Computed values

Calculations on a Rh_Ga center in GaN (net charge +2 per defect, number density 1 x 10^20/cm^3, scattering by free charge carriers excluded) with HSE06 (partly with r2SCAN force constants) + T-matrix and Boltzmann transport (remark: the same calculation in r2SCAN missed its lab check on dopants that give free carriers; from a small supercell, whose images affect the defect strongly) yield an average mass-only phonon-defect scattering rate at 1 THz of 0.010 ns⁻¹, an average mass-only phonon-defect scattering rate at 1.5 THz of 0.056 ns⁻¹, an average mass-only phonon-defect scattering rate at 2 THz of 0.20 ns⁻¹, an average mass-only phonon-defect scattering rate at 3 THz of 1.6 ns⁻¹, an average mass-only phonon-defect scattering rate at 4 THz of 14 ns⁻¹ and an average mass-only phonon-defect scattering rate at 6 THz of 15 ns⁻¹.
Calculations on Mg on B's site in cubic BAs in F-43m (charge -1, no free-carrier scattering, 1e20 defects/cm³) with PBEsol (partly with r2SCAN force constants) + T-matrix and Boltzmann transport (remark: the same calculation in r2SCAN missed its lab check on dopants that give free carriers) yield an average mass-only phonon-defect scattering rate at 1.5 THz of 0.0083 ns⁻¹, an average mass-only phonon-defect scattering rate at 2 THz of 0.028 ns⁻¹, an average mass-only phonon-defect scattering rate at 3 THz of 0.18 ns⁻¹, an average mass-only phonon-defect scattering rate at 4 THz of 1.1 ns⁻¹, an average mass-only phonon-defect scattering rate at 6 THz of 1.6 ns⁻¹ and an average mass-only phonon-defect scattering rate at 8 THz of 0.36 ns⁻¹.
Calculations on a vanadium atom occupying an Al lattice site in α-Al2O3 (defect density 1e20 cm-3, -1 charge state, 3 unpaired spins, electron-phonon scattering not included) with r2SCAN + T-matrix and Boltzmann transport (remark: this method missed its lab check on dopants that give free carriers; leaves out scattering by the defect's spin or reorientation) yield an average mass-only phonon-defect scattering rate at 2 THz of 0.060 ns⁻¹, an average mass-only phonon-defect scattering rate at 3 THz of 0.37 ns⁻¹, an average mass-only phonon-defect scattering rate at 4 THz of 1.5 ns⁻¹, an average mass-only phonon-defect scattering rate at 6 THz of 22 ns⁻¹, an average mass-only phonon-defect scattering rate at 8 THz of 60 ns⁻¹ and an average mass-only phonon-defect scattering rate at 12 THz of 30 ns⁻¹.
Calculations on a C_Ge center in Ge (neutral defects at 1e20 cm⁻³) with HSE06 (partly with r2SCAN force constants) + T-matrix and Boltzmann transport (remark: the same calculation in r2SCAN missed its lab check) yield an average mass-only phonon-defect scattering rate at 0.5 THz of 0.0071 ns⁻¹, an average mass-only phonon-defect scattering rate at 1 THz of 0.12 ns⁻¹, an average mass-only phonon-defect scattering rate at 1.5 THz of 0.64 ns⁻¹, an average mass-only phonon-defect scattering rate at 2 THz of 3.7 ns⁻¹, an average mass-only phonon-defect scattering rate at 3 THz of 26 ns⁻¹ and an average mass-only phonon-defect scattering rate at 4 THz of 47 ns⁻¹.
Calculations on a F_C center in cubic C in Fd-3m (net charge +1 per defect, number density 1 x 10^20/cm^3, scattering by free charge carriers excluded) with r2SCAN + T-matrix and Boltzmann transport (remark: this method missed its lab check on dopants that give free carriers) yield an average mass-only phonon-defect scattering rate at 4 THz of 0.015 ns⁻¹, an average mass-only phonon-defect scattering rate at 6 THz of 0.082 ns⁻¹, an average mass-only phonon-defect scattering rate at 8 THz of 0.30 ns⁻¹, an average mass-only phonon-defect scattering rate at 12 THz of 2.3 ns⁻¹, an average mass-only phonon-defect scattering rate at 16 THz of 16 ns⁻¹ and an average mass-only phonon-defect scattering rate at 24 THz of 26 ns⁻¹.
With r2SCAN + T-matrix and Boltzmann transport, we obtain for a Pt_Si center in Si (neutral defects at 1e20 cm⁻³) (remark: this method missed its lab check; rough, as its electronic state depends on the k-points; rough, as an atom is too loosely held to be harmonic) an average mass-only phonon-defect scattering rate at 1 THz of 1.3 ns⁻¹, an average mass-only phonon-defect scattering rate at 1.5 THz of 12 ns⁻¹, an average mass-only phonon-defect scattering rate at 2 THz of 140 ns⁻¹, an average mass-only phonon-defect scattering rate at 3 THz of 160 ns⁻¹, an average mass-only phonon-defect scattering rate at 4 THz of 77 ns⁻¹ and an average mass-only phonon-defect scattering rate at 6 THz of 74 ns⁻¹.
Calculations on an I_P center in InP (net charge +2 per defect, number density 1 x 10^20/cm^3, scattering by free charge carriers excluded) with PBEsol (partly with r2SCAN force constants) + T-matrix and Boltzmann transport (remark: the same calculation in r2SCAN missed its lab check on dopants that give free carriers) yield an average mass-only phonon-defect scattering rate at 0.5 THz of 0.045 ns⁻¹, an average mass-only phonon-defect scattering rate at 1 THz of 1.3 ns⁻¹, an average mass-only phonon-defect scattering rate at 1.5 THz of 23 ns⁻¹, an average mass-only phonon-defect scattering rate at 2 THz of 12 ns⁻¹ and an average mass-only phonon-defect scattering rate at 3 THz of 2.2 ns⁻¹.
With HSE06 (partly with r2SCAN force constants) + T-matrix and Boltzmann transport, we obtain for Se on O's site in beta-Ga2O3 in C2/m (threefold (two octahedral Ga neighbors) O site, neutral, 1e20 defects/cm³) (remark: the same calculation in r2SCAN missed its lab check; the longest shear waves are probably too slow) an average mass-only phonon-defect scattering rate at 1 THz of 0.067 ns⁻¹.